Calculated properties

DFT-HSE06 gives La$_{2}$ScTe$_{2}$S$_{2}$ (100) (space group I4/mmm) (9.5 Å film) a work function Φ of 3.1 eV.

TM gives a neutral interstitial C atom ($\mathrm{C_{i}}$) in TiPdNi$_{4}$ (space group F$\bar{4}$3m) (24-atom cell) a density of states within about 0.4 eV of the Fermi energy of 0.969 states/eV per atom.

PET-MAD-S 1.6+D3(BJ) (machine-learned potential) gives CdZn$_{3}$S$_{3}$Te (space group Cm) an atomic volume of 23 Å^3/atom.

r2SCAN+rVV10 gives a sheet of 2H-WTe2 (space group P63/mmc) (3 layers) an energy of cleavage of 0.4 J m-2.

DFT-PBEsol gives P substituting for Se (next to 3 Cu and 1 Ge) in orthorhombic Cu2GeSe3 (space group Imm2) (1 in 15) (remark: doubtful: it relaxed to a cell whose proportions differ from the given one's by over 8%) a density of states within about 0.4 eV of the Fermi energy of 0.240 states/eV per atom.

DFT-PBEsol gives TiRuIrAl (110) (space group F$\bar{4}$3m) (8.5 Å film) a surface energy γ of 2.8 J m-2.

DFT (LDA) predicts that FeCoPd$_{2}$ (100) (space group I4/mmm) (5.6 Å film) has a density of states within about 0.2 eV of the Fermi energy of 1.310 states/eV per atom, a spin polarization around the Fermi energy of -77.53 % and a maximum local spin moment of 3.186 Bohr magnetons.

vdW-DF2 predicts that the (110) surface of Sc3CoIn2 (space group P4/mmm) (9.0 Å film) has a work function Φ of 3.5 eV.

DD-RSH-CAM predicts that HfZr$_{3}$S$_{4}$Se$_{4}$ (space group P3) has a theoretical widest band gap in the vicinity of the Fermi level of 1.395 eV and a theoretical energy gap between occupied and unoccupied states of 1.395 eV.

DFT-r2SCAN gives a Si atom occupying a Ga lattice site ($\mathrm{Si_{Ga}}$) in Ta$_{10}$Ga$_{6}$C (space group P$\bar{3}$1m) (1 in 12) a ΔE$_{sub}$ of -0.9 eV.

DFT-r2SCAN predicts that a neutral vacant Si site ($\mathrm{Va_{Si}}$) (next to 5 Fe and 3 Mn) in MnFeSi (space group P3m1) (36-atom cell) (remark: not the ground state; doubtful: the moment doesn't fit the electron count, so bands are partly filled on this k-mesh) has a net spin magnetization integrated over the cell of 28.59 Bohr magnetons and a maximum local spin moment of 3.219 Bohr magnetons.

DFT-PBEsol predicts that RbCuZnS2 (space group Cmme) has a formation energy per atom of -0.8 eV/atom.